Simulation summary

| Compound | Space group | System | Method | Remark | Mean electron effective mass [electron masses] |
|---|---|---|---|---|---|
| Mo4S5Se3 | Cm | (100) plane strained biaxially by -1.2% | PBE+D3(BJ) | doubtful | 0.51 |
| Hf2Zr3O10 (hafnium zirconium oxide) | C2/m | sheared by +4.5% between the [001] and [010] axes | DFT-PBEsol | - | 0.82 |
| CsSi (cesium monosilicide) | I41/acd | (100) plane strained biaxially by +2.25% | DFT-PBEsol | - | 0.51 |
| SnSiO4 | C2221 | - | WC | - | 0.60 |
| ZrSi3C4 | P3m1 | - | DFT-PBEsol | - | 1.30 |
| KNaI2 | R-3m | - | RPBE | - | 0.34 |
| orthorhombic calcium dibromide | - | - | DFT-PBE | - | 0.80 |
| Ca4GeN4 | P21/c | - | r2SCAN+D3(BJ)-ATM | - | 0.38 |
| WMo3Te8 (tungsten molybdenum telluride) | Pmm2 | - | rVV10 | doubtful | 0.53 |
| Mo4SeTe7 | P3m1 | +0.5% uniaxial deformation along [1-100] | rev-vdW-DF2 | - | 0.82 |
| Ba2FeTaO6 (barium iron tantalate) | Fm-3m | - | r2SCAN+rVV10 | doubtful | 0.82 |
| alpha-divanadium pentoxide | Pmmn | - | DFT-PBE | - | 3.02 |
| Pb2ZrTiO6 (lead zirconate titanate 50/50) | Amm2 | (001) plane strained biaxially by -2.25% | DFT-PBE | doubtful | 0.35 |
| Pb3ZrTi2O9 (lead zirconium titanium oxide) | Pmm2 | - | DFT (r2SCAN) | doubtful | 1.22 |
| Hf4Sn2SiGeO16 | Pmmm | - | BLYP | - | 0.36 |
| SnGeSi2O8 | C2 | +0.8% uniaxial strain along [100] | DFT (r2SCAN) | - | 0.59 |